DFT results

[HSE06] isolated Pt adatom on an unsupported 1T-HfS2 monolayer (remark: such sites, shapes and spins missed their lab check): Pt height above the top atomic layer in charge state +1 = 0.56 Å, Bader net charge on platinum in charge state +1 = -0.04 e, μ_spin, net, at charge 0 = 0.0 μB, dNN(Pt–S), q = 0 = 2.34 Å, Pt height above the top atomic layer in charge state 0 = 0.55 Å, Bader net charge on platinum in charge state 0 = -0.22 e